Computed values

At the transition-state theory on HSE06-D3(BJ)//r²SCAN+rVV10 level, TiBr4 adsorbed on a full inhibitor layer of (dimethylamino)trimethylsilane (bound by SiMe3(NMe2) + H* → SiC3H9* + C2H7N; 0.7 per nm²) on methylated a-SiO$_2$ representing SiOCH, with surface densities of 2.8 nm⁻² for Si-CH$_3$ and 1.4 nm⁻² for OH (surface cell area 1.45 nm², p = 10 Pa) (remark: not checked against measurements; one patch of a glass that a learned potential made; the slab may have a lower form; with estimated vibrations) shows a log10(equilibrium coverage) of the molecularly adsorbed species at 400 °C, as a fraction of sites and with reactions neglected of -8.2.
At the transition-state theory on optB88-vdW//r²SCAN+rVV10 level, isopropoxodimethylaluminium adsorbed on a full inhibitor layer of butanethiol (bound by BuSH → C4H9S* + ½ H2; 5.7 per nm²), less one molecule per cell, on clean Ru(0001) surface (surface cell area 1.57 nm², p = 10 Pa) (remark: not checked against measurements; with estimated vibrations) shows a log10(equilibrium coverage) of the molecularly adsorbed species at 250 °C, as a fraction of sites and with reactions neglected of -7.0.
At the transition-state theory on r²SCAN+rVV10 level, tetrakis(dimethylamido)hafnium adsorbed on a full inhibitor layer of acetic acid (bound by AcOH + NH2* → C2H3O2* + NH3; 4.3 per nm²) on amorphous Si$_3$N$_4$ with surface densities of 4.3 NH$_2$ and 4.3 NH per nm² (surface cell area 1.16 nm², p = 10 Pa) (remark: not checked against measurements; one patch of a glass that a learned potential made; the slab has a lower form; with estimated vibrations) shows a log10(equilibrium coverage) of the molecularly adsorbed species at 250 °C, as a fraction of sites and with reactions neglected of -7.7.
According to transition-state theory on rev-vdW-DF2//r²SCAN+rVV10, dicarbonyl(methylcyclopentadienyl)(nitrosyl)molybdenum adsorbed on a full inhibitor layer of butanethiol (bound by BuSH → C4H9* + S* + ½ H2; 2.7 per nm²) on clean W(110) surface (surface cell area 1.48 nm², p = 10 Pa) (remark: not checked against measurements; with estimated vibrations) has a log10(equilibrium coverage) of the molecularly adsorbed species at 250 °C, as a fraction of sites and with reactions neglected of -8.2.
At the transition-state theory on r²SCAN+rVV10 level, MoOCl4 adsorbed on a full inhibitor layer of butanal (bound by butanal → C4H7O* + ½ H2; 5.6 per nm²), less one molecule per cell, on TiN(100) (clean surface) (surface cell area 1.78 nm², p = 10 Pa) (remark: not checked against measurements; its electronic state is in doubt; the adsorbed precursor is ionized, so this holds only at about one per cell; with estimated vibrations) shows a log10(equilibrium coverage) of the molecularly adsorbed species at 400 °C, as a fraction of sites and with reactions neglected of -0.3.
According to transition-state theory on HSE06-D3(BJ)//r²SCAN+rVV10, Mo(CO)6 adsorbed on a full inhibitor layer of ethanethiol (bound by EtSH + OH* → C2H5S* + H2O; 4.5 per nm²) on amorphous Al2O3 with 7.2 OH per nm² (1.11 nm² cell, gas at 10 Pa) (remark: not checked against measurements; one patch of a glass that a learned potential made; the slab has a lower form; with estimated vibrations) has a log10(equilibrium coverage) of the molecularly adsorbed species at 250 °C, as a fraction of sites and with reactions neglected of -8.1.